Computed values

r2SCAN+rVV10 run on SnMgAsP [I2_12_12_1] finished: bulk modulus B0 = 59 GPa
r2SCAN run on In3Pt2Ba [P6/mmm] finished: bulk modulus B0 = 79 GPa
r2SCAN+rVV10 run on CuBiTe [C2/m] finished: bulk modulus B0 = 25 GPa
r2SCAN run on Ta13Cr3 [Amm2] finished: bulk modulus B0 = 174 GPa
r2SCAN run on Ru47Co16Ge [Cm] finished: bulk modulus B0 = 284 GPa
r2SCAN+U run on Ti10SmCa8NaSi10O50 [P1] finished: bulk modulus B0 = 133 GPa
r2SCAN+rVV10 run on β-K2SO4-type thallous selenate finished: bulk modulus B0 = 33 GPa
r2SCAN run on Pt3KSi [P6/mmm] finished: bulk modulus B0 = 116 GPa
r2SCAN run on Zn6VO16P3 [P1] finished: bulk modulus B0 = 35 GPa
LDA run on AlTa3C2 [P6_3/mmc] finished: bulk modulus B0 = 247 GPa
r2SCAN run on AlNb2 [P4_2/mnm] finished: bulk modulus B0 = 167 GPa
r2SCAN+rVV10 run on Hf2Se3S3 [Pm] finished: bulk modulus B0 = 39 GPa